LAK run on RuNbO4 (space group No. 65), (100) in-plane biaxial strain of +0.8% finished: calculated band-gap energy = 0.00 eV